compound	space group	system	method	remark	result
Al(N(CH3)2)F* → AlF* + N(CH3)2* on the Al-terminated NiAl(100) surface	-	-	harmonic transition-state theory on RPBE//rev-vdW-DF2	-	log10 kf(200 °C) in s⁻¹ 5.6; log10 kf(300 °C) in s⁻¹ 7.0; log10 kf(400 °C) in s⁻¹ 8.0; log10 of the site-normalized backward rate constant in s⁻¹ at unit coverages, 300 °C 4.4
antipolar orthorhombic (Pbca) Hf0.5Zr0.5O2 with Ce on 12.5% of the cation sites	-	clamped to the polar phase's (001) plane at +2% biaxial strain, in its own lowest orientation, one quasi-random Hf14Zr14Ce4O64 cell	DFT-r2SCAN	not checked against measurements	relative energy (polar Pca2_1 film = 0) -5.4 meV per formula unit
atomic I on tetragonal-phase WSi2(112), Si termination, precovered by 6.4 I per nm²	-	A = 1.24 nm²	RPBE//rev-vdW-DF2	the same calculation in rev-vdW-DF2 missed its lab check on clean surfaces; the surface itself rearranges	binding energy to the surface (negative if bound) -1.10 eV; ΔE_ads relative to the clean surface (positive = weaker adsorption) 1.25 eV
aqueous conversion of [La(C6H5O2)(H2O)8]²⁺ (tricapped trigonal prismatic, singlet, ligand bound by 1 phenolic O, protonated at phenolic O) to [La(C6H5O2)(H2O)7]²⁺ (square antiprismatic, singlet, ligand bound by 1 phenolic O, protonated at phenolic O)	-	balanced by liquid water; ligand, in any protonation state: catecholate	PBE0-D3(BJ)/SMD//B3LYP-D4 with no outer waters	not checked against measurements	change in standard Gibbs free energy at 25 °C -8.0 kJ/mol
amorphous 3:2:1 indium-gallium-zinc oxide	-	Ga atom (bonded to 4 O; 3.39 Å from the defect) at an O vacancy holding one H (charge +1; as H on metal; the missing O was bonded to 1 Ga and 3 Zn; nearest metals Ga at 1.8 Å, Zn at 2.1 Å, Zn at 2.4 Å, Zn at 2.5 Å and In at 3.2 Å)	DFT-r2SCAN	such values missed their lab check; a learned potential made the glass	⁷¹Ga C_Q 21.6 MHz; quadrupolar asymmetry parameter ηQ 0.47
Si–Si bond oxidation by H2SO5 in water at a Si(OH)F-Si edge site of the H-capped Si10 cage cluster modeling Si(100)	-	3 extra waters included explicitly, relative to the preassociated etchant at 1 M, multistep oxidation path	ωB97M-V/C-PCM//B3LYP-D4	this method missed its lab check; a lower path may exist	Gibbs free energy barrier at 25 °C (largest rise from the reactants or any preceding minimum) 91.5 kJ/mol; lg(k/s⁻¹) per bond from Eyring theory at 25 °C and c(preassociated etchant) = 1 mol/L -3.2
amorphous 1:1:2 indium-gallium-zinc oxide	-	O atom (bonded to 1 Ga and 2 Zn; 3.42 Å from the defect) at an O vacancy holding two H (charge +2; as one H on metal and a hydroxyl; the missing O was bonded to 1 In, 1 Ga and 2 Zn; nearest metals Zn at 2.0 Å, Zn at 2.0 Å, In at 2.2 Å, Ga at 2.4 Å and Zn at 3.4 Å)	DFT-r2SCAN	not checked against measurements; a learned potential made the glass; without the cell's charged background, about 0.2 eV higher per unit of positive charge; with the core hole its sign may differ	initial-state O 1s core-level binding energy shift relative to the O average in the defect-free film -0.21 eV; initial-state oxygen 1s core-electron binding energy minus that of the same atom without the defect 0.03 eV
MgCp2 adsorbed on bare GaAs(110)	-	coverage 0.74 per nm², intact	rev-vdW-DF2//r2SCAN+rVV10	the same calculation in r2SCAN+rVV10 missed its lab check; partly dissociated, with a bond stretched by over 18%	ΔE_ads (negative means binding) -0.79 eV
GaSb (gallium antimonide)	#216	Sb knock-on, 144-atom simulation box at 0 K, 4 bonded Ga neighbours, impulse along [-0.08 -1 -0.75] at 33° to the direction towards one of them, Sb atom 4.3 Å forward along the recoil axis and 0.7 Å off it	r2SCAN molecular dynamics	not checked against measurements; from the kinematics of one head-on collision with a free atom	E_min of Xe ions to transfer Ed (any surviving defect) 16.4 eV; knock-on threshold Eth (incident electron energy, any stable defect) 580 keV
a C vacancy near the interface of SiO2 on 4H-SiC(11-20)	-	0.7 Å into the 4H-SiC from interface 1, at a site bonded to 4 Si	DFT-r2SCAN	one site in one model; the defect moves or rebonds away from this site; includes a wider rearrangement of the stack; the same calculation in HSE06 missed its lab check	effective U for charge state 0 1.52 eV; effective U for charge state -1 0.19 eV
HfZrO4	Pc	Sc on Hf's site next to interstitial H, polar orthorhombic phase, Hf and Zr in alternate (001) planes, charge -1, spin 1/2, about C1 symmetry, nucleus: Sc with 7 O at 2.10 to 2.32 Å and 1 H at 2.36 Å, part of the defect, 3.77 Å from the atom with the most spin	DFT-HSE06	transition-metal guests' couplings missed their lab check; this charge is never the stable one	isotropic component of the ⁴⁵Sc hyperfine interaction -3.33 MHz; b(⁴⁵Sc) (where A∥ = a + 2b) -0.48 MHz
F2 on amorphous HfO2 (6.7 F per nm²)	-	coverage 0.84 per nm², reacted: split into 2 × F (on Hf), 1 F-F bond opened	r2SCAN+rVV10	not checked against measurements; one small patch, and a learned potential made the glass; the surface is metastable, as it has a lower form; other products may be lower	reaction energy for chemisorption from the gas, with reaction at the surface (negative = exothermic) -4.02 eV
α-Al2O3	R-3c	Zn on Al's site next to Zn on Al's site, charge 0, spin 1, about Ci symmetry, nucleus: Al with 6 O at 1.84 to 2.00 Å, 1.85 Å from the atom with the most spin, mean of 2 alike	DFT-HSE06	HSE06, which gave the structure, may spread the hole too far; the isotropic part lacks core polarization	smallest-magnitude principal value of the ²⁷Al hyperfine tensor -9.04 MHz; intermediate-magnitude principal value of the ²⁷Al hyperfine tensor -10.7 MHz; largest-magnitude principal value of the ²⁷Al hyperfine tensor -11.0 MHz
inward diffusion of P at the Al-terminated Al3Ti(110) surface	-	1.4 P atoms/nm², from its most stable site up to 2.15 Å deep to that 2.15 to 5 Å deep	BEEF-vdW on rescaled rev-vdW-DF2 geometries	not checked against measurements; a host atom moved far off its site; metastable, as a structure with a displaced host atom lies over 1 eV lower; the saddle leads to a state with a displaced host atom; not the effective barrier, as the route passes a lower minimum that would trap the atom	saddle-point energy relative to the initial site, ZPE not included 0.67 eV
hydroxylated rutile SnO2(110), with 4.7 terminal OH and 4.7 bridging OH per nm²	-	ordered monolayer of the silanetriol C12H28O3Si (O-H* + R-Si(OH)3 → O-Si(OH)2R* + H2O, R = dodecyl), 4.66 molecules per nm², 2 per cell	r2SCAN+rVV10 on rev-vdW-DF2 geometries	this kind of calculation missed its lab check; sensitive to the slab's thickness; such changes were mostly too negative; the silanes aren't cross-linked; includes a rearrangement of the surface	work function change upon coating (vacuum level shift, no band bending) 0.15 eV
amorphous In2O3 (a-In2O3)	-	O atom (bonded to 3 In at 2.04 to 2.17 Å) (the lower in coupling of 2 such), pristine structure from quench run 7	HSE06 on r2SCAN geometries	such values missed their lab check; a learned potential made the glass	¹⁷O C_Q 5.23 MHz